Simulation summary

| crystal | symmetry | functional | result |
|---|---|---|---|
| Rh5Zn2InB2 | P4/mbm | r²SCAN | orbital-resolved DOS at EF for Rh 4d (eV⁻¹ per Rh atom) 0.35; orbital-resolved DOS at EF for Zn 3d (eV⁻¹ per Zn atom) 0.006; orbital-resolved DOS at EF for In 5s (eV⁻¹ per In atom) 0.019; orbital-resolved DOS at EF for In 5p (eV⁻¹ per In atom) 0.17; orbital-resolved DOS at EF for B 2p (eV⁻¹ per B atom) 0.13 |
| Sc4GeC2S | P-6m2 | r²SCAN | orbital-resolved DOS at EF for Sc 3d (eV⁻¹ per Sc atom) 0.074; orbital-resolved DOS at EF for Ge 4s (eV⁻¹ per Ge atom) 0.023; orbital-resolved DOS at EF for Ge 4p (eV⁻¹ per Ge atom) 0.35; orbital-resolved DOS at EF for C 2p (eV⁻¹ per C atom) 0.008; orbital-resolved DOS at EF for S 3p (eV⁻¹ per S atom) 0.003 |
| Cu2Ag5 | I4/mmm | r²SCAN | orbital-resolved DOS at EF for Cu 3d (eV⁻¹ per Cu atom) 0.080; orbital-resolved DOS at EF for Ag 4d (eV⁻¹ per Ag atom) 0.042 |
| Sc5Hf5Si6 | Amm2 | r²SCAN | orbital-resolved DOS at EF for Sc 3d (eV⁻¹ per Sc atom) 0.82; orbital-resolved DOS at EF for Hf 5d (eV⁻¹ per Hf atom) 1.19; orbital-resolved DOS at EF for Si 3p (eV⁻¹ per Si atom) 0.12 |
| CeCd2 | P6/mmm | r²SCAN | orbital-resolved DOS at EF for Ce 5d (eV⁻¹ per Ce atom) 0.80; orbital-resolved DOS at EF for Ce 4f (eV⁻¹ per Ce atom) 0.55; orbital-resolved DOS at EF for Cd 4d (eV⁻¹ per Cd atom) 0.008 |
| Zn5Ga2Al | Pbam | r²SCAN | orbital-resolved DOS at EF for Zn 3d (eV⁻¹ per Zn atom) 0.011; orbital-resolved DOS at EF for Ga 4s (eV⁻¹ per Ga atom) 0.079; orbital-resolved DOS at EF for Ga 4p (eV⁻¹ per Ga atom) 0.35; orbital-resolved DOS at EF for Al 3p (eV⁻¹ per Al atom) 0.26 |
| hafnium digermanide (HfGe2) | Fddd | r²SCAN | orbital-resolved DOS at EF for Hf 5d (eV⁻¹ per Hf atom) 0.52; orbital-resolved DOS at EF for Ge 4s (eV⁻¹ per Ge atom) 0.025; orbital-resolved DOS at EF for Ge 4p (eV⁻¹ per Ge atom) 0.17 |
| SrAuCrTe3 | P21/m | r²SCAN+rVV10 | orbital-resolved DOS at EF for Sr 4d (eV⁻¹ per Sr atom) 0.019; orbital-resolved DOS at EF for Au 5d (eV⁻¹ per Au atom) 0.014; orbital-resolved DOS at EF for Cr 3d (eV⁻¹ per Cr atom) 0.10; orbital-resolved DOS at EF for Te 5s (eV⁻¹ per Te atom) 0.004; orbital-resolved DOS at EF for Te 5p (eV⁻¹ per Te atom) 0.047 |